Calculated properties

[PET-OMat-S (machine-learned potential)] Co₄NiPd₃ (#21): bulk modulus K = 148 GPa
[GGA-PBEsol] Cu3In2 (P-3m1): bulk modulus K = 102 GPa